Simulation summary

NbCuZnGa (space group Pmmm)
functional: r2SCAN
elastic stiffness constant C11: 240 GPa
elastic stiffness constant C12: 122 GPa
elastic stiffness constant C13: 103 GPa
elastic stiffness constant C22: 239 GPa
elastic stiffness constant C23: 104 GPa
elastic stiffness constant C33: 218 GPa